wulfenite (lead(II) molybdate) (I41/a), (001) surface plane, film thickness 15.4 Å by RPBE (remark: doubtful: it includes the strain energy of another functional's geometry) -> surface energy 0.17 J m-2
NiSi2P3(100) surface (Imm2), film thickness 10.5 Å by optB86b-vdW (remark: doubtful: it includes the strain energy of another functional's geometry) -> surface energy 1.13 J m-2
SnGe2 (P3m1), substitutional Al impurity at the Ge site (AlGe) (next to 4 Sn), 1-in-16 replacement by r2SCAN+rVV10 -> density of states N(E) averaged over approximately EF ± 0.4 eV 0.126 states/eV per atom
Fe3Ni3O8 (R-3m) by DFT (PBEsol) (remark: doubtful) -> total magnetic moment per atom 0.43 μB per atom
A-type lanthana, substitutional Y impurity at the La site (YLa), 1-in-12 replacement by DFT (PBEsol) -> substitution energy -0.14 eV
Al2NP (R3m), neutral P vacancy (VP), simulation box of 28 atoms by WC -> total spin magnetic moment of the cell 0.926 Bohr magnetons, largest local spin magnetic moment μ_spin 0.391 Bohr magnetons
CoSn2 (I4/mcm), (101) surface, 8.2 Å film by DFT (PBE) -> E_vac − EF 4.31 eV
BiSc3Se2Te2S2, two-dimensional crystal by DFT (PBE) (remark: doubtful) -> EA 4.95 eV
PTO (Pmm2), substitutional N impurity at the O site (NO) (site 1 of 3), biaxial ε∥ = +0.75% on (100), doping level 1/18 by MACE-MPA-0 (machine-learned potential) -> substitution energy 4.08 eV
ordered W0.5Mo0.5S0.75Se1.25 (P3m1), substitutional vanadium impurity at the Mo site (site 1 of 2), 1-in-6 replacement by DFT-LDA (remark: doubtful) -> total spin magnetic moment of the cell 0.172 Bohr magnetons, largest local spin magnetic moment μ_spin 0.061 Bohr magnetons
SnPbPBr (P2/m) by DFT (PBE) -> calculated electronic band gap 0.00 eV
β-TaNO(010) surface (P21/c), film thickness 10.1 Å by HSE06@PBE -> calculated electronic band gap 1.69 eV; vs observed: bulk TaNO (P21/c): band gap = 2.5 eV
GeS, sheet by DFT (PBEsol) (remark: doubtful: it relaxed to a cell whose proportions differ from the given one's by over 8%) -> VBM depth below vacuum 4.59 eV
W4S3O5 (Cm), two-dimensional crystal, thickness 1 layer by optB88-vdW (remark: doubtful: it includes the strain energy of another functional's geometry) -> enthalpy of formation -1.64 eV atom⁻¹
Ag2CuSn (Pmn21) by DFT (PBEsol) -> cell volume per atom 16.8 Å³/atom
Bi3Sb3Se4Te5, neutral Se on the Te site (SeTe) (site 5 of 5) in a sheet, simulation box of 30 atoms by DFT-LDA (remark: doubtful) -> EA 4.80 eV